harmonic transition-state theory on r2SCAN+rVV10//rev-vdW-DF2 run on reaction Ru(hfac)2(CO)2* → Ru(hfac)(CO)2* + hfac* on Ru(0001) precovered with 0.6 hfac per nm², 1.59 nm² cell, hfac: hexafluoroacetylacetonate (remark: the same calculation in rev-vdW-DF2 missed its lab check on clean surfaces' barriers; any barrier to entering the layer is left out; DFT didn't follow the whole path; may be too fast, as any rise to the separated fragments isn't counted) finished: log10 of the unblocked reaction probability per gas-surface encounter at 300 °C (no blocking by the layer) = 0.0